Computed values

With r2SCAN meta-GGA, we obtain for LaMg2Ni9 in R-3m a resistivity times mean free path along worst axis of 19.0 ×10⁻¹⁶ Ω m² and a spin polarisation of current of 21 %.